Calculated properties

## PbBiCa₆N₂ in Fm3̄m
PBEsol results
νH: 0.198
polycrystalline longitudinal sound velocity: 4.815 km s⁻¹
polycrystalline transverse sound velocity: 2.955 km s⁻¹
θD from the mean sound velocity: 342.3 K

## rhombohedral GeSe in R3m
GW (G₀W₀@PBE) results
calculated energy gap: 0.58 eV
experiment: GeSe (orthorhombic, Pnma): band gap = 1.16 eV